DFT results

* Ag1 La2 Sn1 (P4/mmm): r²SCAN atomic volume 30 Å³/atom
* B2 Cu2 Rh5 Si1 (P4/mbm): r²SCAN plasma energy 3.98 eV, Fermi velocity v<sub>F</sub> (rms) 4.29 ×10⁵ m/s, ρλ 14.3 ×10⁻¹⁶ Ω m², smallest principal plasma frequency 2.63 eV, largest principal plasma frequency 5.81 eV, electrical resistivity times electron mean free path (ρ·λ) for transport along the best axis 7.04 ×10⁻¹⁶ Ω m²